* orthorhombic HfTaCo2 (Cmcm, No. 63): r²SCAN maximum ρλ over the transport axes 18.2 ×10⁻¹⁶ Ω m², spin polarization of the current 16 %
* orthorhombic Cu2PtGa (Pmmn, No. 59): r²SCAN DOS at E_F 0.28 per eV per atom
* monoclinic Ru2Rh (Cm, No. 8): r²SCAN reflectance at a wavelength of 450 nm 73 %, reflectance at a wavelength of 550 nm 73 %, reflectance at a wavelength of 633 nm 71 %, reflectance at a wavelength of 650 nm 71 %
* trigonal Ag2Sc2TiS6 (P-31m, No. 162): r²SCAN V_zz(Ag) -0.81 ×10²¹ V/m², η_Q(Ag) 0.00, V_zz(Sc) -0.115 ×10²¹ V/m², η_Q(Sc) 0.00, modulus of the scandium nuclear quadrupole coupling e²Qq/h 0.613 MHz, highest ν_NQR(Sc) 0.131 MHz
* Ba2PdPt4Sn3 (P-4m2): r²SCAN plasma frequency ω_p 4.13 eV, √⟨v_F²⟩ 5.39 ×10⁵ m/s, product of resistivity and mean free path 16.1 ×10⁻¹⁶ Ω m², ω_p,min 2.61 eV, plasma frequency along the direction where it is highest 4.70 eV, ρ × λ (best axis) 12.6 ×10⁻¹⁶ Ω m²
* cubic YRh2Zn (Fm-3m, No. 225): r²SCAN volume per atom 16 Å³ per atom
* orthorhombic ordered In0.25Ga0.5Al0.25 (Pmmm, No. 47): r²SCAN (remark: metallic, and in good metals electrons carry most of the heat) K/μ 4.22, longitudinal sound velocity v_L 3.55 km s⁻¹, shear wave velocity 1.51 km s⁻¹, average sound velocity 1.70 km s⁻¹, Debye temperature θ_D 188 K, glass limit of κ_lat 0.50 W/mK
* monoclinic Ni(IO3)2·4H2O (P2_1/c, No. 14): r2SCAN+rVV10 unsigned on-site spin magnetic moment (Ni, w/ SOC) 1.68 Bohr magnetons, spin contribution to the total magnetic moment with SOC 2.00 μB per formula unit
* monoclinic K3TlPu2S6 (C2/m, No. 12): r2SCAN+rVV10 theoretical density 5.11 g/cm³
* tetragonal Rb3ReH8 (I-42m, No. 121): r²SCAN average Bader charge of Rb 0.81 e, average Bader charge of Re 1.01 e, average Bader charge of H -0.43 e
* tetragonal Rb4Cd3Cl10 (I4/mmm, No. 139): r2SCAN+rVV10 effective mass of holes in the a–b plane 1.0 m₀
* trigonal K2Mn(PO4)2 (P-3, No. 147): r2SCAN+U V_zz(K) -1.25 ×10²¹ V/m², η_Q(K) 0.00, modulus of the potassium nuclear quadrupole coupling e²Qq/h 1.83 MHz, highest ν_NQR(K) 0.913 MHz, V_zz(Mn) -0.60 ×10²¹ V/m², η_Q(Mn) 0.00
* orthorhombic YPd2Zn (Pmmn, No. 59): r²SCAN interband ε_2 at 3 eV 11, interband ε_2 at 5 eV 6.1
* monoclinic K3TiOF5 (Cm, No. 8): r²SCAN potassium 3p occupation number per atom 6.0, centroid of the occupied K 3p PDOS (E_VBM = 0) -10.57 eV, titanium 3d occupation number per atom 1.9, centroid of the occupied Ti 3d PDOS (E_VBM = 0) -2.35 eV, oxygen 2p occupation number per atom 4.9, centroid of the occupied O 2p PDOS (E_VBM = 0) -0.22 eV
* tetragonal La2YAs2 (P4/mbm, No. 127): r2SCAN+rVV10 volume dependence of the magnetic moment, ∂ln m/∂ln V 2.09, modulus of hydrostatic compression 70.0 GPa
* Au6Ga2Sb (C2/m): r²SCAN DOS at E_F 0.31 per eV per atom